DFT results

compound & symmetry & case & method & conduction band minimum below the vacuum level [eV] \\
\hline
HfTe5 & Cm & sheet, 1 layer & r2SCAN+rVV10 & 4.34 \\
Zn₄BeSe₃Te₂(100) slab & Imm2, #44 & t_film = 4.0 Å & r2SCAN & 3.04 \\
BiAlO3 & Pcca & (001) surface, 19.6 Å film & PBEsol & 3.99 \\
HfGeO₄(001) slab & P2₁2₁2, #18 & t_film = 11.0 Å & MS0 & 2.05 \\
Cs3F2Cl & P-3m1 & (10-10) surface, 11.4 Å film & LDA & 1.67 \\
SnBa₄F₁₀(101) slab & I4/m, #87 & t_film = 10.3 Å & PBEsol & 0.83 \\
CuAsTe₃(110) slab & Cmc2₁, #36 & t_film = 12.4 Å & HSE06 & 4.17 \\
BaInTaO5 & C2/c & (010) surface, 9.7 Å film & HSE12s & 3.68 \\